Calculated properties

## MnO6Ti2Zn (#146)
hybrid DFT (HSE06) results
theoretical electronic band gap: 3.30 eV

## Cd2P3SbSn2 (#5)
hybrid DFT (HSE06) results
theoretical electronic band gap: 0.80 eV

## CsF6LaPb (#107)
PBE0 results
theoretical electronic band gap: 6.57 eV

## Cl2SSr2 (#164)
HSE06+D3 results
theoretical electronic band gap: 4.86 eV

## C2Y3 (#164)
optB86b-vdW results
theoretical electronic band gap: 0.00 eV

## MgSb4Te7 (#164)
HSE06+D3 results
theoretical electronic band gap: 0.34 eV

## LaScTeO6 (P-31c)
hybrid DFT (HSE06) results
theoretical electronic band gap: 5.32 eV

## MoN2Ti (#194)
hybrid DFT (HSE06) results
theoretical electronic band gap: 0.00 eV